Computed values

ordered ZnGe0.5Si0.5P2 [I-4] by r²SCAN -> B0 89 GPa
AgCdBr3 [P2_1] by r2SCAN+D4 -> B0 17 GPa
Gd3BiO4Br4 [Amm2] by r²SCAN -> B0 30 GPa
MgSc2Se4 spinel by r2SCAN+rVV10 -> B0 65 GPa